Calculated properties

Task: estimate the PBE0-D3(BJ)//ωB97X-D3(BJ) result for the gas-phase dissociative electron attachment e⁻ + dmae → (CH3)2NCH2CH2 + O⁻ (parent molecule: 2-dimethylaminoethoxyl radical) (remark: not checked against measurements).
Answer: thermochemical reaction threshold ΔE(0 K) 2.72 eV

Task: estimate the PBE0-D3(BJ)//ωB97X-D3(BJ) result for the gas-phase ion-pair formation e⁻ + MoCp2H2 → MoCpH2⁺ (rearranged) + Cp⁻ + e⁻ (remark: not checked against measurements).
Answer: thermochemical reaction threshold ΔE(0 K) 9.77 eV

Q: What does ωB97M-V//ωB97X-D3(BJ) give for the dissociative (e,2e) ionization of gas-phase Ir(PH3) to PH3⁺ and neutral Ir (remark: not checked against measurements; includes a large, rough spin-orbit shift)?
A: The thermochemical reaction threshold ΔE(0 K) is 11.80 eV.

Q: What does B2GP-PLYP-D3(BJ)//ωB97X-D3(BJ) give for the gas-phase ion-pair formation e⁻ + Pd(OAc) → Pd⁺ + OAc⁻ + e⁻ (remark: not checked against measurements)?
A: The thermochemical reaction threshold ΔE(0 K) is 7.93 eV.

Q: What does CCSD(T)//ωB97X-D3(BJ) give for the gas-phase ion-pair formation e⁻ + AlMe2(NMe2) → AlMe2⁺ + NMe2⁻ + e⁻ (remark: not checked against measurements)?
A: The thermochemical reaction threshold ΔE(0 K) is 9.81 eV.

Q: What does r²SCAN-D4//ωB97X-D3(BJ) give for the gas-phase dissociative electron attachment e⁻ + TiCp(OH)3 → TiCp(OH)2 + OH⁻ (remark: not checked against measurements)?
A: The thermochemical reaction threshold ΔE(0 K) is 2.56 eV.

Q: What does CCSD(T)//ωB97X-D3(BJ) give for the gas-phase DEA pathway from GaH2(OH) to the fragment anion OH⁻ and its neutral counterpart GaH2 (remark: not checked against measurements)?
A: The thermochemical reaction threshold ΔE(0 K) is 2.89 eV.

Q: What does B2GP-PLYP-D3(BJ)//ωB97X-D3(BJ) give for the gas-phase ion-pair formation e⁻ + SiH3(NHtBu) → SiH2(NHtBu)⁺ + H⁻ + e⁻ (remark: not checked against measurements)?
A: The thermochemical reaction threshold ΔE(0 K) is 9.35 eV.

Q: What does ωB97M-V//ωB97X-D3(BJ) give for the gas-phase dissociative ionization e⁻ + CuF(dmap) → CuF + dmap⁺ (rearranged) + 2 e⁻ (dmap: 1-dimethylamino-2-propoxo) (remark: not checked against measurements)?
A: The thermochemical reaction threshold ΔE(0 K) is 8.16 eV.

Task: estimate the ωB97M-V//ωB97X-D3(BJ) result for the gas-phase dissociative electron attachment e⁻ + SiMe(OH)2 → SiMe(OH) + OH⁻ (remark: not checked against measurements).
Answer: thermochemical reaction threshold ΔE(0 K) 2.06 eV

Q: What does PBE0-D3(BJ)//ωB97X-D3(BJ) give for the electron-induced loss of a singly charged oxygen cation from gas-phase WO2(NH2)2 leaving neutral WO(NH2)2 and 2 free electrons (remark: not checked against measurements)?
A: The thermochemical reaction threshold ΔE(0 K) is 20.99 eV.

Q: What does ωB97M-V//ωB97X-D3(BJ) give for the gas-phase dissociative electron attachment e⁻ + SnCl3(NEt2) → SnCl3 + NEt2⁻ (remark: not checked against measurements)?
A: The thermochemical reaction threshold ΔE(0 K) is 1.87 eV.

Task: estimate the CCSD(T)//ωB97X-D3(BJ) result for the gas-phase ion-pair formation e⁻ + VO(OiPr) → VO⁻ + OiPr⁺ (rearranged) + e⁻ (remark: not checked against measurements; some of this molecule's thresholds have a large triples correction; spin-contaminated).
Answer: thermochemical reaction threshold ΔE(0 K) 8.67 eV

Q: What does ωB97M-V//ωB97X-D3(BJ) give for the gas-phase dissociative electron attachment e⁻ + YMe → Y + CH3⁻ (remark: not checked against measurements; an atom's spin-orbit lowering may be too small)?
A: The thermochemical reaction threshold ΔE(0 K) is 2.78 eV.

Q: What does PBE0-D3(BJ)//ωB97X-D3(BJ) give for the gas-phase dissociative electron attachment e⁻ + Ru(acac)(CO)2 → Ru(acac)(CO)⁻ + CO (acac: acetylacetonato) (remark: not checked against measurements; a ground state's spin is unsure)?
A: The thermochemical reaction threshold ΔE(0 K) is 1.27 eV.

Q: What does ωB97M-V//ωB97X-D3(BJ) give for the gas-phase dissociative ionization e⁻ + CHF=CF → CHFC⁺ + F + 2 e⁻ (parent molecule: 1,2-difluorovinyl radical) (remark: not checked against measurements)?
A: The thermochemical reaction threshold ΔE(0 K) is 15.21 eV.

Q: What does PBE0-D3(BJ)//ωB97X-D3(BJ) give for the gas-phase dissociative electron attachment e⁻ + Si(OMe)3(OAc) → Si(OMe)2(OAc) + OCH3⁻ (remark: not checked against measurements)?
A: The thermochemical reaction threshold ΔE(0 K) is 3.33 eV.

Q: What does B2GP-PLYP-D3(BJ)//ωB97X-D3(BJ) give for the gas-phase electron-impact dissociative ionization e + AlCl2(NiPr2) → AlCl(NiPr2)⁺ + Cl + 2e (remark: not checked against measurements)?
A: The thermochemical reaction threshold ΔE(0 K) is 11.27 eV.

Q: What does r²SCAN-D4//ωB97X-D3(BJ) give for the dissociative attachment process e + SiF2(OSiH3) → F + SiF(OSiH3)⁻ in the gas phase (remark: not checked against measurements)?
A: The thermochemical reaction threshold ΔE(0 K) is 4.38 eV.

Task: estimate the r²SCAN-D4//ωB97X-D3(BJ) result for the gas-phase ion-pair formation e⁻ + Co(CO)(NO)(CNMe) → Co(NO)(CNMe)⁻ + CO⁺ + e⁻ (CNMe: methyl isocyanide) (remark: not checked against measurements).
Answer: thermochemical reaction threshold ΔE(0 K) 14.66 eV

Task: estimate the PBE0-D3(BJ)//ωB97X-D3(BJ) result for the gas-phase dissociative electron attachment e⁻ + Te(SiMe3)Cl → TeCl⁻ + SiMe3 (remark: not checked against measurements).
Answer: thermochemical reaction threshold ΔE(0 K) 0.57 eV

Task: estimate the ωB97M-V//ωB97X-D3(BJ) result for non-resonant production of the Te⁺/Cl⁻ ion pair by electron impact on gaseous TeCl (remark: not checked against measurements).
Answer: thermochemical reaction threshold ΔE(0 K) 8.06 eV

Q: What does ωB97M-V//ωB97X-D3(BJ) give for the electron-induced loss of a singly charged chlorine cation from gas-phase IrCl(NH2) leaving neutral Ir(NH2) and 2 free electrons (remark: not checked against measurements; a ground state's spin is unsure)?
A: The thermochemical reaction threshold ΔE(0 K) is 16.85 eV.

Task: estimate the B2GP-PLYP-D3(BJ)//ωB97X-D3(BJ) result for the gas-phase dissociative ionization e⁻ + As(CF3)3 → As(CF3)2 + CF3⁺ + 2 e⁻ (remark: not checked against measurements).
Answer: thermochemical reaction threshold ΔE(0 K) 11.59 eV

Task: estimate the B2GP-PLYP-D3(BJ)//ωB97X-D3(BJ) result for the gas-phase dissociative ionization e⁻ + Zn(OSiMe3)2 → Zn(OSiMe3) + OSiMe3⁺ (rearranged) + 2 e⁻ (remark: not checked against measurements).
Answer: thermochemical reaction threshold ΔE(0 K) 10.41 eV

Task: estimate the CCSD(T)//ωB97X-D3(BJ) result for the gas-phase dissociative ionization e⁻ + pyridazine → C4H3N2⁺ (SMILES [c]1ccnnc1) + H + 2 e⁻.
Answer: thermochemical reaction threshold ΔE(0 K) 13.18 eV

Q: What does r²SCAN-D4//ωB97X-D3(BJ) give for the gas-phase dissociative ionization e⁻ + GaH2(AsH3) → GaH(AsH3) + H⁺ + 2 e⁻ (remark: not checked against measurements)?
A: The thermochemical reaction threshold ΔE(0 K) is 15.65 eV.

Q: What does ωB97M-V//ωB97X-D3(BJ) give for electron-impact ion-pair formation from gas-phase Bi(NH2)2 yielding Bi(NH2)⁺ and NH2⁻ (remark: not checked against measurements)?
A: The thermochemical reaction threshold ΔE(0 K) is 8.63 eV.

Task: estimate the ωB97M-V//ωB97X-D3(BJ) result for the gas-phase ion-pair dissociation e⁻ + CrOCl → CrCl⁺ + O⁻ + e⁻ (remark: not checked against measurements; unsure, as CCSD(T) disagrees).
Answer: thermochemical reaction threshold ΔE(0 K) 11.37 eV

Task: estimate the ωB97M-V//ωB97X-D3(BJ) result for the gas-phase dissociative ionization e⁻ + GaMe3(AsH3) → GaMe3⁺ + AsH3 + 2 e⁻ (remark: not checked against measurements).
Answer: thermochemical reaction threshold ΔE(0 K) 8.78 eV

Task: estimate the ωB97M-V//ωB97X-D3(BJ) result for the gas-phase dissociative ionization e⁻ + RuMeF3 → RuF3 + CH3⁺ + 2 e⁻ (remark: not checked against measurements; a ground state's spin is unsure).
Answer: thermochemical reaction threshold ΔE(0 K) 11.76 eV

Q: What does PBE0-D3(BJ)//ωB97X-D3(BJ) give for the gas-phase ion-pair formation e⁻ + tBuNH2 → tBu⁺ + NH2⁻ + e⁻ (parent molecule: tert-butylamine) (remark: not checked against measurements)?
A: The thermochemical reaction threshold ΔE(0 K) is 9.60 eV.